DFT results

β-silicon nitride, Ag interstitial (Agᵢ), μ_tot(q = -1) = 0 μB, μ_tot(q = -2) = 1 μB by r2SCAN (remark: one charge is never the lowest (negative U); this method missed its lab check) → transition level above valence band (-1/-2) 4.75 eV, transition level below conduction band (-1/-2) 0.23 eV
indium zinc oxide (amorphous, 1 In per 1 Zn), O atom (bonded to 1 In and 2 Zn; 3.06 Å from the defect) at an O vacancy holding one H (charge -1; as H on metal; the missing O was bonded to 1 In and 3 Zn; nearest metals Zn at 1.8 Å, Zn at 2.1 Å, In at 2.2 Å, Zn at 2.4 Å and Zn at 3.3 Å) by LAK on r2SCAN geometries (remark: such values missed their lab check; a learned potential made the glass; it may ionize in a larger cell; metals trap two of the electrons, and in HSE06 such forms are almost never as stable as charge +1) → quadrupole coupling C_Q of ¹⁷O 4.40 MHz
orthorhombic tantalum(V) nitride, substitutional Sn on the Ta site (Sn_{Ta}), 8f Wyckoff site, 6 N neighbours, mean distance 2.09 Å by DD-RSH-CAM (remark: this method missed its lab check) → highest stable charge 3 e, lowest stable charge -1 e
melt-quenched amorphous InGaZnO₄ (quench rate 270 K/ps), Ga atom (bonded to 4 O at 1.83 to 1.90 Å), melt-quench model no. 4, without defects by r2SCAN (remark: such values missed their lab check; a learned potential made the glass) → quadrupole coupling C_Q of ⁷¹Ga 11.9 MHz, field-gradient asymmetry η 0.47
otherwise H-saturated 4H-SiC(112̄0) surface, band of the Si-H stretch of SiH bonded to three C (the higher in wavenumber of 2 such; 2 modes per cell) at the reacting site before the step SiH4(g) → SiH3* + H* (at two bonded surface atoms (bare Si and bare C)), slab model with a cell area of 1.1 nm² by r2SCAN+rVV10 → mean length of the stretching bonds 1.485 Å, Cartesian force constant between the bond's two atoms (along the bond) 16.2 eV/Å²
hydroxylated (001) surface of monoclinic HfO₂, bearing 7.6 bridging OH groups per square nanometre, reaction O-H* + Hf(NEtMe)4 → O-Hf(NEtMe)3* + HNEtMe (first ligand exchange), 1.06 nm² simulation cell by HSE06-D3(BJ)//r2SCAN+rVV10 (remark: r2SCAN+rVV10 missed its lab check on barriers; no saddle was found; the barrier from the intact adsorbed state is unknown) → overall barrier (largest rise from any state to a later one, desorption included) 0.61 eV
ionizing electron–GeF(NH₂) collision in the gas phase that yields the GeF cation, a neutral NH₂ fragment and 2 free electrons by B2GP-PLYP-D3(BJ)//ωB97X-D3(BJ) (remark: not checked against measurements) → thermochemical threshold energy at 0 K 11.35 eV
carbon-bridged OSG (SiCOH) with bridging CH₂:O = 1:3 (model Si₃₂C₁₆O₄₈H₃₂), one Kr atom by transition-state theory on PBE0-D3(BJ) on r2SCAN+rVV10 geometries (remark: not checked against measurements; the glass is a bond-switching model; uncertain by an order of magnitude or more; a real film may be far more permeable) → log10 of the permeability in mol/(m s Pa) (dilute gas, 200 °C, median over 5 cells) -24.0, log10 of the permeability in mol/(m s Pa) (dilute gas, 400 °C, median over 5 cells) -21.1
gas-phase dissociative electron attachment e⁻ + Mg(NH2)(OtBu) → Mg(NH2)⁻ + OtBu by B2GP-PLYP-D3(BJ)//ωB97X-D3(BJ) (remark: not checked against measurements) → thermochemical threshold energy at 0 K 3.28 eV
N at the Σ5 (310)[001] symmetric tilt grain boundary in fcc Ir, one solute atom per 0.94 nm² by PBEsol (remark: only its sign in r2SCAN was checked against measurements) → Rice-Wang change in the work of separation per solute atom (negative if embrittling) (solute at its most stable site on either fracture surface) -1.89 eV
substitutional Ru on the Al site at the RuAl(110)/Ti(0001) coincidence interface, substituting on the most open Al site, one antisite atom per 1.26 nm², matched at 10:18 surface cells, rotated by 5.3°, Ti strained by -2.2% and -4.2% by r2SCAN (remark: not checked against measurements; an idealized interface, with no sites tried inside the Ti; a lower structure may exist; a lower, rearranged form isn't counted) → segregation energy from a substitutional site in bulk RuAl (negative if bound) -0.39 eV
Rh(acac)(CO)2 adsorbed on Rh(111) precovered with 3.8 NH per nm², 1.57 nm² cell, acac: acetylacetonate by r2SCAN+rVV10//rev-vdW-DF2 (remark: the same calculation in rev-vdW-DF2 missed its lab check on clean surfaces; the slab's lower magnetic state isn't used) → adsorption energy (negative if bound) -3.46 eV, change in adsorption energy from the clean surface (positive if weaker) 0.48 eV
Br-terminated Ge(100)-(2×1) (one Br per dimer atom), etch step (*Ge)2(*GeBr)GeBr + HBr(g) → (*Ge)(*GeBr)GeBr2 + *GeH (HBr breaking the Ge-Ge back bond), lateral cell size: 1.28 nm² by transition-state theory on HSE06-D3(BJ)//r2SCAN+rVV10 (remark: r2SCAN+rVV10 missed its lab check on barriers; a higher saddle may lie on the way; a lower path may exist) → log10 of the rate of crossing the barrier in s⁻¹ (from the gas at 1 Torr, per free site, 25 °C) -22.8, log10 of the rate of crossing the barrier in s⁻¹ (from the gas at 1 Torr, per free site, 250 °C) -11.9, log10 of the rate of crossing the barrier in s⁻¹ (from the gas at 1 Torr, per free site, 600 °C) -5.9, log10 of the rate constant of crossing the barrier in s⁻¹ (from the adsorbed state, 25 °C) -17.2, log10 of the rate constant of crossing the barrier in s⁻¹ (from the adsorbed state, 250 °C) -5.0
an isolated pair of neutral Ar and I atoms, lowest electronic state found, relative to the separate atoms by scalar-relativistic LDA (remark: not checked against measurements) → interaction energy (2 Å apart) 4.641 eV, interaction energy (2.2 Å apart) 2.105 eV, interaction energy (2.4 Å apart) 0.840 eV, interaction energy (2.6 Å apart) 0.244 eV, interaction energy (2.8 Å apart) -0.010 eV, interaction energy (3 Å apart) -0.100 eV
removal of one chlorine atom from an isolated NbF₂Cl₂ molecule to leave NbF₂Cl by B2GP-PLYP-D3(BJ)//ωB97X-D3(BJ) (remark: not checked against measurements) → bond dissociation energy at 0 K 4.11 eV
monoclinic gallium(III) oxide, In-H pair (In_{Ga}–Hᵢ), charge +1, at a 6-fold site of Ga, C1 symmetry, local vibrational mode: the 3rd highest of 3, a bend or wag of H across its bond to O by r2SCAN (remark: may lie within the host's longitudinal optical band) → harmonic wavenumber 839 cm-1, harmonic wavenumber (80-site cell, one k-point) 848 cm-1, harmonic wavenumber (¹⁸O in place of ¹⁶O at an O 1.00 Å from the defect's H) 834 cm-1
zinc-blende SiGe (space group F-43m), P on Ge's site next to interstitial H, an ordered alloy, charge 0, atom: P with 3 Si at 2.31 Å, part of the defect by r2SCAN → Bader charge of P (ground state) -1.38 e
the reaction BH3* → BH2* + H* on Mo(110) precovered with 5.3 Cl per nm², 1.12 nm² cell by rev-vdW-DF2 (remark: this method missed its lab check on clean surfaces' barriers; the layer rearranges into a higher form than its reference, and a lower one may exist) → reverse activation barrier from the separately adsorbed products 0.57 eV
gas-phase insertion SiH(N(CH3)2)3 + SiH2 → CH3N(CH3)Si(N(CH3)2)(SiH3)N(CH3)CH3 by transition-state theory with Eckart tunneling on ωB97M-V//ωB97X-D3(BJ) (remark: this method missed its lab check on rates; in ωB97M-V at 300 °C it's limited by collisions, so only an upper bound; overstated, as the saddle lies below the reactants; may be far slower at low pressure) → log10 of the rate constant in cm³ molecule⁻¹ s⁻¹ (100 °C, high-pressure limit) -9.4, log10 of the rate constant in cm³ molecule⁻¹ s⁻¹ (200 °C, high-pressure limit) -9.3, log10 of the rate constant in cm³ molecule⁻¹ s⁻¹ (300 °C, high-pressure limit) -9.3, log10 of the rate constant in cm³ molecule⁻¹ s⁻¹ (400 °C, high-pressure limit) -9.5
the reaction cyclo[CH(SiH3)CHCHCHCH]* → cyclo[CH(SiH2)CHCHCHCH]* + H* on Si-terminated MnP-type RhSi(011) (axes b < a < c) by harmonic transition-state theory on optB88-vdW//rev-vdW-DF2 (remark: the same calculation in rev-vdW-DF2 missed its lab check on barriers; the barrier may be too low, as DFT didn't follow the whole path; it probably has a faster way to split) → log10 of the backward rate constant in s⁻¹ (300 °C, per site at unit coverages) 3.1, log10 of the reaction probability per collision from the gas (300 °C) 0.0
PH₃ on the wurtzite ZnO(101̄0) facet, hydroxylated with 3.0 terminal and 3.0 bridging OH per nm² and carrying 3.0 H₂O per nm², not dissociated, surface concentration 0.75E14 cm-2 by r2SCAN+rVV10 → deformation energy of the surface 0.02 eV, deformation energy of the adsorbate 0.00 eV, interaction energy of the deformed adsorbate and surface -0.36 eV, nonlocal dispersion term of the adsorption energy -0.16 eV, zero-point energy change on adsorption 0.04 eV, highest harmonic wavenumber of the adsorbate 2428 cm-1
gas-phase dissociative ionization e⁻ + SiCl2(NMe3) → SiCl2⁺ + NMe3 + 2 e⁻ by PBE0-D3(BJ)//ωB97X-D3(BJ) (remark: not checked against measurements) → thermochemical threshold energy at 0 K 10.67 eV
AsH₃ on an isolated monolayer of MoS₂, not dissociated, surface concentration 0.72E14 cm-2 by r2SCAN+rVV10 → deformation energy of the surface 0.00 eV, deformation energy of the adsorbate 0.00 eV, interaction energy of the deformed adsorbate and surface -0.19 eV, nonlocal dispersion term of the adsorption energy -0.13 eV, zero-point energy change on adsorption 0.02 eV, highest harmonic wavenumber of the adsorbate 2197 cm-1
gas-phase ion-pair formation e⁻ + SiHMe2 → SiHMe⁺ + CH3⁻ + e⁻ by B2GP-PLYP-D3(BJ)//ωB97X-D3(BJ) (remark: not checked against measurements) → thermochemical threshold energy at 0 K 10.98 eV